Simulation summary

Pb2PtO4 (space group Pbam, #55) / r2SCANh / formation energy: -1.00 eV/atom
In2Ti2O7 (space group C2/m) / r²SCAN / formation energy: -2.63 eV/atom
Sr3Ga2P4 (space group C2/c, #15) / r²SCAN / formation energy: -1.05 eV/atom
In4As3P (space group Pmm2) / r2SCAN+rVV10 / formation energy: -0.36 eV/atom
Y2O3 (space group R-3c, #167) / r²SCAN / formation energy: -3.82 eV/atom [experiment: Y2O3 (Ia-3): formation enthalpy = -1907 kJ/mol, or -3.953 eV/atom (298 K)]
HgBeS2 (space group I-42d) / r2SCAN+rVV10 / formation energy: -0.70 eV/atom
Sc3Au4Ga7 (space group C2/m, #12) / GGA-PBEsol / formation energy: -0.55 eV/atom
C15b HfNi5 / r²SCAN / formation energy: -0.32 eV/atom
layered hexagonal MgMoN2 / r²SCAN / formation energy: -1.04 eV/atom
Ti4ZnGa3 (space group Fmmm, #69) / r²SCAN / formation energy: -0.47 eV/atom
YMgO (space group Cmce, #64) / r²SCAN / formation energy: -2.13 eV/atom
TbCu4In (space group F-43m, #216) / r²SCAN / formation energy: -0.32 eV/atom